Calculated properties

Crystal & Symmetry & Case & Theory & Remark & DOS near E_F (about ±0.4 eV) [states/eV per atom] \\
\hline
Hf1 In2 & No. 123 & neutral Hfᵢ, periodic cell with 24 atoms & r2SCAN & - & 0.593 \\
Mg6 Sr1 Zn4 & No. 187 & - & HSE06 & doubtful & 0.315 \\
Al1 Pt6 Zr1 & No. 123 & - & r2SCAN & - & 0.430 \\
Ge3 Ni1 Pd4 Pt1 & No. 1 & neutral Pt_Ge (site 3 of 3), periodic cell with 27 atoms & r2SCAN+SOC & - & 0.435 \\
Ca3 Sn1 & No. 176 & neutral V_Ca, periodic cell with 24 atoms & r2SCAN+D3(BJ)-ATM+SOC & - & 0.329 \\
BaLa8Ir4 & C2/m & - & vdW-DF2 & - & 0.937 \\
C11b MoGe₂ & - & - & GAM & - & 0.222 \\
Ti5 W1 Zn2 & No. 139 & Hf_Ti (next to 8 Ti, 2 W and 4 Zn), 1 in every 20 substituted & r2SCAN+SOC & - & 1.190 \\
C1 N2 O2 Yb2 & No. 164 & - & r2SCAN & - & 2.837 \\
Ni1 Se6 V2 & No. 12 & Hf_V, 1 in every 6 substituted & r2SCAN+rVV10+SOC & - & 0.319 \\
Pd1 V5 & No. 12 & Ag_Pd, 1 in every 4 substituted & HSE06 & - & 0.652 \\
Ag1 Al4 Cu3 La2 & No. 115 & Au_Ag, 1 in every 4 substituted & OFR2 & - & 0.626 \\